Calculations on ordered SrZr0.5Ti0.5O3 (I4/m, tetragonal) with PBE yield an E_form of -3.2 eV atom⁻¹.
Calculations on ThSiN3 (P21/c, monoclinic) with r²SCAN yield an E_form of -1.3 eV atom⁻¹.
With PBE, we obtain for Zr3La4O12 (P1, triclinic) an E_form of -3.4 eV atom⁻¹.
Calculations on AlZnTa (Imma, orthorhombic) with r²SCAN yield an E_form of -0.3 eV atom⁻¹.
With HSE06, we obtain for Cu2LiSbS4 (I-42m, tetragonal) an E_form of -0.5 eV atom⁻¹.
Calculations on Cs2ZrF6 (P-3m1) with r²SCAN yield an E_form of -3.7 eV atom⁻¹.
Calculations on GdKO2 (R-3m, rhombohedral) with r²SCAN yield an E_form of -2.9 eV atom⁻¹.
With PBE, we obtain for GaPd7 (P-6m2, hexagonal) an E_form of -0.2 eV atom⁻¹.